Simulation summary

Crystal, Space group, System, Theory, Remark, Result
Mn3Co5Ni2, P4/mmm, "Ir replacing Co (site 3 of 3), 10% Ir-doped", PBEsol, not the ground state, density of states within about 0.4 eV of the Fermi level 1.399 states/eV per atom; spin polarisation near the Fermi level -3.88 %; net spin moment of the cell 17.95 μB; largest spin moment on one atom 1.728 μB
WMoRh2, Pmm2, "neutral vacant W site, 32-atom supercell, referenced to the pure elements", r2SCAN, -, formation energy 2.8 eV